DFT results

1. CrSBr, sheet, in-plane uniaxial ε = +2.4%, ⊥ shortest lattice translation: r2SCAN meta-GGA transverse in-plane strain ε_trans -0.267 %